Simulation summary

monoclinic Al5 Ga2 P2 Sb6 Si1 (#8), intermediate pair configuration
functional: BEEF-vdW
theoretical gap between filled and empty levels: 0.000 eV